monoclinic Zn2Au10Ga9Sb9 in Cm, pair arrangement: intermediate / r2SCAN meta-GGA / d_min(Zn–Zn) 4.539 angstrom